Q: What does r2SCAN meta-GGA give for an additional H atom in a-Ru80P20 (energetically preferred site at half saturation, equilibrated with an ideal H2 gas reservoir, averaged over cells) (remark: this method missed its lab check on diffusion barriers; a learned potential made the glass)?
A: The log10 of the gas pressure in bar (25 °C) is 6.2, the log10 of the gas pressure in bar (100 °C) is 6.3 and the log10 of the gas pressure in bar (400 °C) is 6.4.